monoclinic ZrO$_{2}$ (P2$_{1}$/c), vanadium dopant on a Zr site, charge -1, spin 1, about C1 symmetry, nucleus: Zr with 7 O at 2.08 to 2.27 Å, 3.42 Å from the atom with the most spin; PBEsol on HSE06 geometries (remark: not checked against measurements); quadrupole coupling eQVzz/h of ⁹¹Zr: -17.7 MHz
alpha-GaN, Fe dopant on a Ga site complexed with interstitial F, M$_{tot}$ = 3 μ_B at q = +1, M$_{tot}$ = 4 μ_B at q = 0, metastable state at q = +1; HSE06 (remark: the same atoms are lower as another defect; the pair isn't bound at some charges; one charge would lose its carrier to a band; from an extrapolated curve; such values missed their lab check); relaxation energy (charge +1, from the geometry of charge 0): 0.27 eV; Huang Rhys factor (charge +1, from the geometry of charge 0): 5.5
ordered AlSb$_{0.5}$As$_{0.5}$ (P$\bar{4}$m2), interstitial K, chemically ordered alloy, growth conditions giving the lowest formation energy, Δμ(K) = -0.99 eV with respect to elemental K; r2SCAN+rVV10 with HSE06 band edges (remark: a lower state may be missing; not checked against measurements); formation energy with Fermi level at valence band top (charge +1): 1.81 eV; formation energy with Fermi level in mid gap: 2.48 eV
In-Ga-O in the amorphous phase (In:Ga at. ratio 1:1), O atom (bonded to 1 In and 2 Ga; 2.54 Å from the defect) at an O vacancy (charge +2; the missing O was bonded to 3 In and 1 Ga; nearest metals In at 2.1 Å, Ga at 2.2 Å, In at 2.3 Å, In at 2.6 Å and Ga at 3.4 Å); r²SCAN (remark: such values missed their lab check; a learned potential made the glass); quadrupole coupling C_Q of ¹⁷O: 5.65 MHz; field-gradient asymmetry η: 0.12
clean Si(100) with a buckled-dimer p(2×2) reconstruction, reaction SiMe3(NHSiMe3) → SiMe3* + NHSiMe3* (dissociative adsorption), 1.18 nm² supercell; HSE06-D3(BJ)//r2SCAN+rVV10 (remark: not checked against measurements); adsorption energy before reaction (negative if bound): -1.35 eV; reaction energy (from the separated reactants to the product): -2.84 eV
amorphous In-Ga-Zn-O (In:Ga:Zn = 1:3:6), O atom (bonded to 2 Ga and 1 Zn; 3.71 Å from the defect) at an O vacancy (charge +2; the missing O was bonded to 1 Ga and 3 Zn; nearest metals Zn at 2.2 Å, Ga at 2.3 Å, Zn at 2.5 Å, Zn at 2.6 Å and Ga at 3.1 Å); LAK on r2SCAN geometries (remark: such values missed their lab check; a learned potential made the glass; includes a lasting rearrangement of the glass); quadrupole coupling C_Q of ¹⁷O: 5.27 MHz
F at the Σ3 STGB (boundary plane (111), tilt axis [1$\bar{1}$0]) in bcc W, interstitial, 2.87 solute atoms/nm²; LAK + Landauer transport (remark: the same calculation in r2SCAN missed its lab check on pure metals' clean boundaries; the solute changed the boundary's structure; the functionals differ widely on the added resistance; may not be converged); specific resistance added to the clean boundary's: -0.060 fΩ m²; specific resistance: 1.61 fΩ m²; mean electron reflection probability: 54.3 %; Landauer conductance per area: 0.3367 ×10¹⁵ S/m²
In-Zn-O in the amorphous phase (In:Zn at. ratio 1:1), Zn atom (bonded to 4 O; 3.46 Å from the defect) at interstitial H (charge -1; as H on metal; nearest metals Zn at 1.7 Å, Zn at 1.7 Å, Zn at 2.1 Å, In at 3.4 Å and Zn at 3.5 Å); LAK on r2SCAN geometries (remark: such values missed their lab check; a learned potential made the glass; usually not the lowest form at this charge; includes a lasting rearrangement of the glass); quadrupole coupling C_Q of ⁶⁷Zn: 26.9 MHz
amorphous Ga2O3, O atom (bonded to 3 Ga; 3.52 Å from the defect) at interstitial H (charge -1; as a hydroxyl; nearest metals Ga at 2.4 Å, Ga at 2.5 Å, Ga at 2.8 Å, Ga at 3.0 Å and Ga at 3.0 Å); r²SCAN (remark: such values missed their lab check; a learned potential made the glass; metals trap two of the electrons; includes a lasting rearrangement of the glass; the sign means little, as η is near 1); quadrupole coupling C_Q of ¹⁷O: 4.83 MHz; field-gradient asymmetry η: 0.99
F-terminated Ge(100)-(2×1), one F per dimer atom, etch step (*Ge)2GeF2 + F(g) → (*Ge)GeF3 + *Ge• (F• breaking the Ge-Ge back bond; once the site has reacted with 1 F2), 1.28 nm² surface cell; RPBE//r2SCAN+rVV10 (remark: r2SCAN+rVV10 missed its lab check on barriers; a barrierless path may exist; any barrier to the etchant's arrival is left out; its electronic state is in doubt; no saddle was found; semilocal DFT tends to lower or remove radicals' barriers); activation barrier (from the start of the path): 0.17 eV; overall barrier (largest rise from any state to a later one): 0.17 eV
product complex (PC) for the ligand exchange TaH$_{3}$F$_{2}$(g) + SiH$_{4}$(g) → TaH$_{4}$F(g) + SiH$_{3}$F(g), in the singlet electronic state; PBE0-D3(BJ)//ωB97X-D3(BJ) (remark: not checked against measurements); enthalpy at 298 K relative to the separated reactants: 21.9 kJ/mol
In-Zn-O in the amorphous phase (In:Zn at. ratio 1:2), Zn atom (bonded to 4 O; 2.73 Å from the defect) at an O vacancy with one H 2.5 Å away (charge -1; as H on metal; the missing O was bonded to 1 In and 3 Zn; the metals nearest to the vacant site are In at 1.6 Å, Zn at 1.8 Å, Zn at 1.8 Å, Zn at 2.1 Å and In at 3.4 Å); LAK on r2SCAN geometries (remark: such values missed their lab check; a learned potential made the glass; it may ionize in a larger cell; metals trap two of the electrons, and in HSE06 such forms are almost never as stable as charge +1); quadrupole coupling C_Q of ⁶⁷Zn: 24.4 MHz